r²SCAN predicts that Cu₂MgO₄ (I4₁/a, No. 88) has a magnetic moment of 0.00 μB per atom. r²SCAN predicts that BaLaO₅SbZr₂ (P4/nmm, No. 129) has an average volume per atom of 18.2 Å³ per atom.